Computed values

Ge–H bond scission by OH⁻(aq) in the SiGe model cluster Ge(SiH3)F2–H, 3 additional explicit water molecules, 1 M etchant, associative mechanism by r2SCAN-D4/SMD//B3LYP-D4 (remark: this method missed its lab check) -> free-energy difference at 25 °C (first intermediate, an adduct, minus separated reactants) -50.8 kJ/mol, Gibbs energy of the 2nd intermediate with respect to the infinitely separated reactants at 25 °C (bond ruptured, new group attached to the centre) 65.7 kJ/mol, relative Gibbs energy of the third transition state (hydrogen transfer, 25 °C, separated reactants = 0) 60.9 kJ/mol, Gibbs energy ΔG of the post-reactive complex relative to the reactants at infinite separation (25 °C) -79.1 kJ/mol
aqueous cleavage of the Si-O bond of SiF3-OSi(CH3)3 (a cluster model of a silylated oxide or low-k film) by F⁻, 3 additional explicit water molecules, 1 M etchant, associative mechanism by ωB97M-V/C-PCM//B3LYP-D4 (remark: this method missed its lab check) -> free-energy difference at 25 °C (first intermediate, an adduct, minus separated reactants) -15.6 kJ/mol, Gibbs energy at 25 °C of the second transition state, where the silicon–oxygen bond forms, referenced to infinitely separated reactants -3.2 kJ/mol, relative free energy at 25 °C of the adduct formed as the second intermediate, with the sum of the isolated reactants set to zero -7.8 kJ/mol, Gibbs free energy of TS3 (3 H transfers) relative to the separated reactants at 25 °C 32.4 kJ/mol, free energy of adduct intermediate IM3 with respect to the isolated reactants at 25 °C -0.3 kJ/mol, ΔG(isolated reactants → Si–O cleavage TS4) at 25 °C 7.0 kJ/mol
aqueous-phase H2O2 oxidation of the SiH2(OH)-Si(SiH3)3 cluster model of Si at its Si-Si bond, 3 extra explicit H2O, [etchant] = 1 M, multistep oxidation pathway by ωB97M-V/C-PCM//B3LYP-D4 (remark: this method missed its lab check; a structure keeps a stray imaginary mode) -> free-energy difference at 25 °C (first intermediate, an adduct, minus separated reactants) 78.1 kJ/mol